bare hexagonal La2O3(0001), etch step HF(g) → F (on 1 La) + H (on 1 O) (HF splitting its H-F bond, starting over La and O), 1.20 nm² cell | rev-vdW-DF2//r2SCAN+rVV10 (remark: not checked against measurements; other bonds change too) | lowest-energy-product ΔE for the same dissociation, from separated reactants, bonding may differ from the equation -1.42 eV